DFT results

We ran r²SCAN on BaSm2Mn2Sb4 in I-42d and found that its shear modulus G is 28 GPa and its elastic modulus (E) is 70 GPa. When tetragonal Nb15Al3Sn2 in P4_2/m, no. 84 is calculated with r²SCAN, the shear modulus G is 44 GPa and the elastic modulus (E) is 121 GPa. We ran r²SCAN on CuBO3 in R-3c and found that its shear modulus G is 103 GPa and its elastic modulus (E) is 261 GPa. When orthorhombic Fe2OsO6 in Pbcn, no. 60 is calculated with r²SCAN+U, the shear modulus G is 89 GPa and the elastic modulus (E) is 232 GPa. We ran r²SCAN+rVV10 on tetragonal ordered CdAl2Sn0.5Ge0.5As4 in P-42m, no. 111 and found that its shear modulus G is 35 GPa and its elastic modulus (E) is 91 GPa. We ran r²SCAN on Mg2NbN3 in I4/m and found that its shear modulus G is 41 GPa and its elastic modulus (E) is 108 GPa. When hexagonal RbLa2C6O6N6Cl in P6_3/m, no. 176 is calculated with r²SCAN+rVV10, the shear modulus G is 27 GPa and the elastic modulus (E) is 70 GPa. We ran r²SCAN on orthorhombic Ni2GaAs in Pmn2_1, no. 31 and found that its shear modulus G is 63 GPa and its elastic modulus (E) is 166 GPa. We ran r²SCAN on orthorhombic MgTcB4 in Cmmm, no. 65 and found that its shear modulus G is 145 GPa and its elastic modulus (E) is 355 GPa. When orthorhombic Y2CuFeO5 in Pmn2_1, no. 31 is calculated with r²SCAN+U, the shear modulus G is 44 GPa and the elastic modulus (E) is 120 GPa. When monoclinic HB3O5 in P2_1, no. 4 is calculated with r²SCAN, the shear modulus G is 140 GPa and the elastic modulus (E) is 326 GPa. We ran r²SCAN+rVV10 on triclinic Ca2SnS4 in P-1, no. 2 and found that its shear modulus G is 25 GPa and its elastic modulus (E) is 65 GPa. We ran r²SCAN on rhombohedral silver antimony sulfide in R-3m, no. 166 and found that its shear modulus G is 21 GPa and its elastic modulus (E) is 57 GPa. When tetragonal Sr7Al2Ti4V2As2O17 in I4/mmm, no. 139 is calculated with r²SCAN, the shear modulus G is 96 GPa and the elastic modulus (E) is 233 GPa. Measurements on BN (P63/mmc) find a Young's modulus of 33.9 GPa (hexagonal, ceramic, 297 K, hot-pressed, 97% BN, perpendicular to molding pressure). Measurements on BN (cubic, F-43m) find a shear modulus of 405 GPa (polycrystal, 298 K). When h-boron nitride in P6_3/mmc, no. 194 is calculated with r²SCAN+rVV10, the shear modulus G is 100 GPa and the elastic modulus (E) is 245 GPa. We ran r²SCAN on orthorhombic ZnAlMoS4 in Imm2, no. 44 and found that its shear modulus G is 47 GPa and its elastic modulus (E) is 120 GPa.